First-principles data

Q: What does rev-vdW-DF2 give for H2 adsorbed on Mo(321) already carrying 2.7 CH2CHCH2 adsorbates per square nanometre (periodic surface cell of 1.11 square nanometres)?
A: The minimum adsorbate–surface H–Mo distance is 1.92 angstrom and the d(H–H) in the adsorbate is 0.86 angstrom.

Task: estimate the DD-RSH-CAM result for a Mg substitutional on Si (Mg_Si) in HfSiO4 (space group I4_1/amd).
Answer: dNN(Mg–O) at q = +2 1.84 angstrom, Mg off-site displacement, q = +2 1.67 angstrom, dNN(Mg–O) at q = +1 1.81 angstrom, Mg off-site displacement, q = +1 1.57 angstrom, dNN(Mg–O) at q = -1 1.81 angstrom and Mg off-site displacement, q = -1 0.20 angstrom

Q: What does HISS give for the oxygen vacancy near the interface between HfO2 and In-terminated InP(001) (2.1 Å into the amorphous HfO2 from interface 1, the upper cation-terminated (001) face of InP against HfO2, at a site bonded to 3 Hf, Fermi level at the VBM of InP, against O2 molecules) (remark: one site in one model; includes a wider rearrangement of the stack; not converged with the cell's size; a lower structure may be missing; not checked against measurements)?
A: The defect formation energy in charge state +2 is -1.21 eV.

Task: estimate the r2SCAN+rVV10 result for the reaction Y-O + HCl → Y-Cl + H-O of one molecule with one Y-O bond in Y2O3 (amorphous) (at one representative 2.23 Å Y–O bond, attacked Y coordinated by 6 O, leaving O by 4 Y at 104°, 110° and 115° to that bond) (remark: this method missed its lab check on reaction energies; a learned potential made the glass; other bonds change too; the search is unsure in glasses with a metal; the molecule falls apart with no barrier; the attacked bond doesn't fully break; counted from a lower form of the glass).
Answer: ΔrG at 25 °C and gas partial pressures of 1 bar each -0.02 eV, ΔrG at 400 °C and gas partial pressures of 1 bar each 0.58 eV and ΔrG at 900 °C and gas partial pressures of 1 bar each 1.34 eV